DFT results

Crystal	Space group	System	Theory	Remark	Specific surface energy [J/m²]	measured
PtRu2GaAl2	Cmmm, no. 65	(1 0 0) surface, 4.2 Å slab	DFT-PBE	-	1.99	-
Ru2Al3	I4/mmm	(001) surface, 21.4 Å film	PET-OMat-S (machine-learned potential)	-	1.16	-
cubic niobium carbide	-	(0 0 1) surface, 4.4 Å slab	optB88-vdW	doubtful: it includes the strain energy of another functional's geometry	1.81	NbC (Fm-3m): mean surface energy 2.35 J/m²
Pt2Si3	P63/mmc	(0001) surface, 18.1 Å film	DFT-PBE	-	1.11	-
IrNi2Cu	Pmmm, no. 47	(1 1 0) surface, 4.2 Å slab	DFT-PBE	doubtful: it includes the strain energy of another functional's geometry	1.84	-
Co2NiSi6	I4/mmm	(100) surface, 3.8 Å film	PET-OMAD-S (machine-learned potential)	-	1.79	-
CdHgSTe	R3m, no. 160	(11-20) surface, 8.7 Å slab	PET-OMat-S+D3(BJ) (machine-learned potential)	-	0.28	-
ordered In0.5Ga0.5P	P3m1, no. 156	(11-20) surface, 8.0 Å slab	LAK	doubtful: it includes the strain energy of another functional's geometry	0.65	-
stishovite (silica)	P4_2/mnm, no. 136	(1 0 0) surface, 6.3 Å slab	MACE-MPA-0 (machine-learned potential)	-	0.99	SiO2 (amorphous, fused silica): mean surface energy 0.3 J/m² (approximate, solid-vapour)
BaFe2OS2	Pmmn, no. 59	(1 0 0) surface, 7.7 Å slab	DFT-PBEsol	-	0.50	-
zincblende aluminum nitride	-	(1 1 0) surface, 10.9 Å slab	DFT (LDA)	doubtful: it includes the strain energy of another functional's geometry	2.62	-
FeNiB2	Amm2, no. 38	(0 1 0) surface, 8.6 Å slab	CHGNet 0.3.0 (machine-learned potential)	-	1.54	-
Ga2Al3As5	R3m	(11-20) surface, 6.1 Å film	DFT-PBEsol	doubtful: it includes the strain energy of another functional's geometry	0.84	-
corundum-type titanium(III) oxide	-	(0001) surface, 6.9 Å slab	WC	-	1.95	-
zirconium nitride (ZrN)	P6_3/mmc, no. 194	(10-10) surface, 5.5 Å slab	WC	doubtful: it includes the strain energy of another functional's geometry	1.65	-
PbSeO3	P21/m	(001) surface, 19.2 Å film	DFT-PBE	doubtful: the cells may differ in a second way, such as a distortion that only some of them made, so their differences needn't come from the stated change	0.08	-